Computed values

Task: estimate the PBEsol ΔSCF on r2SCAN+rVV10 geometries result for a C atom (in CH3; bonded to 3 H, and to Ga of the surface) of reacted SiMe3(NMe2) (split into C4H12NSi (on Ga and N) and CH3 (on Ga)) on bare GaN (10-10) substrate (surface coverage 1.01 nm⁻²) (remark: not checked against measurements; other products may be lower).
Answer: C 1s core-level shift relative to C bonded to 3 H and one Si in gas-phase SiMe3(NMe2) -0.99 eV

Q: What does PBEsol ΔSCF on r2SCAN+rVV10 geometries give for a C atom (in C4H10AlO; bonded to H, O and 2 C) of reacted AlMe2(OiPr) (split into C4H10AlClO (with Cl from the slab, with no bond to the surface) and CH3 (on Si)) on Si(100)-(2×1), with one Cl on each dimer atom (coverage 0.85 per nm²) (remark: not checked against measurements; other products may be lower)?
A: The chemical shift of the C 1s binding energy against C with H, O and 2 C neighbours in a free dimethylaluminium isopropoxide (DMAI) molecule is -0.78 eV.

Q: What does RPBE ΔSCF on r2SCAN+rVV10 geometries give for a C atom (bonded to 3 H and N; one of 8 alike) of intact adsorbed Ti(NMe2)4 on (2×2)-O/Ru(0001) (0.25 ML, hcp hollow) (surface coverage 0.99 nm⁻²) (remark: not checked against measurements)?
A: The C 1s BE shift vs. C bonded to 3 H and N in Ti(NMe2)4(g) (adsorbate-free surface WF added) is -0.59 eV.

Task: estimate the r2SCAN ΔSCF on r2SCAN+rVV10 geometries result for a C atom (in C4H8O; bonded to 2 H and 2 C; one of 2 alike) of reacted butanal (inserted into a surface Si-O bond) on F-terminated amorphous SiO2 (4.1 F nm⁻²) (surface coverage 0.69 nm⁻²) (remark: not checked against measurements; one small patch, and a learned potential made the glass; the surface is metastable, as it has a lower form; other products may be lower).
Answer: core-level C 1s binding-energy shift (relative to C bonded to 2 H and 2 C in gaseous butanal, 1.50 and 1.52 Å from its heavy neighbours) -0.79 eV, initial-state part of the C 1s shift (relative to C bonded to 2 H and 2 C in gaseous butanal, 1.50 and 1.52 Å from its heavy neighbours) 0.06 eV and final-state (screening) part of the C 1s shift (relative to C bonded to 2 H and 2 C in gaseous butanal, 1.50 and 1.52 Å from its heavy neighbours) -0.85 eV

Q: What does RPBE ΔSCF on r2SCAN+rVV10 geometries give for a C atom (in C8H10O2Ru; bonded to 3 H and C; one of 2 alike) of the adsorbed product of the step Ru(dmbd)(CO)3 → Ru(dmbd)(CO)2* + CO* (dmbd = 2,3-dimethylbutadiene) on bare Ta(110) slab (surface coverage 0.81 nm⁻²) (remark: not checked against measurements; the product may have lower forms; a charge-transfer final state, so the main line may lie higher)?
A: The core-level C 1s binding-energy shift (relative to C bonded to 3 H and C in gaseous Ru(dmbd)(CO)3, after adding the adsorbate-free surface's work function) is -1.06 eV.

Q: What does r2SCAN ΔSCF on r2SCAN+rVV10 geometries give for a C atom (bonded to 2 F, and to O of the surface) of intact adsorbed CF2 on hydroxylated α-Al2O3(0001) (15.3 bridging OH/nm²) (surface coverage 0.73 nm⁻²) (remark: not checked against measurements)?
A: The C 1s binding energy shift relative to C bonded to 2 F in gas-phase CF2 is -5.10 eV, the ΔBE_initial(C 1s) vs. C bonded to 2 F in CF2(g) is -2.45 eV and the C 1s final-state shift (screening part only) vs. C bonded to 2 F in CF2(g) is -2.65 eV.

Q: What does r2SCAN ΔSCF on r2SCAN+rVV10 geometries give for a C atom (in C12H13Ru; bonded to H and 2 C, and to 2 Ru of the surface) of reacted (benzene)(1,3-cyclohexadiene)ruthenium (split into C12H13Ru (on Al and Ru) and H (on Ru)) on bare RuAl (110) substrate (surface coverage 1.00 nm⁻²) (remark: not checked against measurements; other products may be lower)?
A: The core-level C 1s binding-energy shift (relative to C bonded to H, 2 C and Ru in gaseous Ru(C6H6)(chd), 1.41, 1.42 and 2.21 Å from its heavy neighbours, after adding the adsorbate-free surface's work function) is -0.94 eV, the initial-state part of the C 1s shift (relative to C bonded to H, 2 C and Ru in gaseous Ru(C6H6)(chd), 1.41, 1.42 and 2.21 Å from its heavy neighbours, after adding the adsorbate-free surface's work function) is 1.81 eV and the final-state (screening) part of the C 1s shift (relative to C bonded to H, 2 C and Ru in gaseous Ru(C6H6)(chd), 1.41, 1.42 and 2.21 Å from its heavy neighbours, after adding the adsorbate-free surface's work function) is -2.75 eV.

Task: estimate the PBEsol ΔSCF on r2SCAN geometries result for a Si_C-N_i pair in 4H-silicon carbide (4H polytype, charge +1, on the C site with 4 Si at 1.88 to 1.90 Å, atom: C with 5 Si at 1.95 to 2.10 Å, 2.1 Å from the defect) (remark: such values missed their lab check).
Answer: C 1s binding energy shift with respect to the corresponding site in the pristine bulk 1.55 eV and C 1s core-level binding energy shift relative to the average over C sites in the perfect crystal 1.52 eV

Task: estimate the PBEsol ΔSCF on r2SCAN+rVV10 geometries result for a C atom (bonded to 3 H and C; C-C 1.53 Å) of intact adsorbed Ru(EtCp)2 on bare Ir(111) slab (surface coverage 0.98 nm⁻²) (remark: not checked against measurements; partly dissociated, with a bond stretched by over 18%; at best metastable, as a reacted form is lower; the hole is probably overscreened in this small cell; a charge-transfer final state, so the main line may lie higher).
Answer: core-level C 1s binding-energy shift (relative to C bonded to 3 H and C in gaseous Ru(EtCp)2, after adding the adsorbate-free surface's work function) 1.03 eV

Task: estimate the r2SCAN ΔSCF on r2SCAN+rVV10 geometries result for a C atom (bonded to 2 H, N and C) of intact adsorbed BuNH2 on am-HfO2 with a surface OH concentration of 6.7 per nm² (surface coverage 0.84 nm⁻²) (remark: not checked against measurements; one small patch, and a learned potential made the glass).
Answer: core-level C 1s binding-energy shift (relative to C bonded to 2 H, N and C in gaseous BuNH2) -0.61 eV, initial-state part of the C 1s shift (relative to C bonded to 2 H, N and C in gaseous BuNH2) 0.72 eV and final-state (screening) part of the C 1s shift (relative to C bonded to 2 H, N and C in gaseous BuNH2) -1.33 eV

Q: What does RPBE ΔSCF on r2SCAN+rVV10 geometries give for a C atom (in C2H6N; bonded to 3 H and N; one of 2 alike) of the adsorbed product of the step Hf(NMe2)4 → Hf(NMe2)3* + NMe2* on bare Al(111) slab (surface coverage 0.91 nm⁻²) (remark: not checked against measurements; the product may have lower forms)?
A: The C 1s core-level shift relative to C bonded to 3 H and N in gas-phase Hf(NMe2)4 (adsorbate-free surface's work function added) is -1.35 eV.

Task: estimate the PBEsol ΔSCF on r2SCAN+rVV10 geometries result for a C atom (bonded to 3 H and C) of intact adsorbed EtOH on hydroxylated monoclinic ZrO2(-111) surface (4.5 bridging OH/nm²) (surface coverage 0.75 nm⁻²) (remark: not checked against measurements; a bond of the surface opens).
Answer: core-level C 1s binding-energy shift (relative to C bonded to 3 H and C in gaseous EtOH) -0.69 eV